- ordered Ge0.5Sn0.5S0.5Te0.5 [P4/mmm], under 8 GPa: r2SCAN meta-GGA relative volume change -11.12 %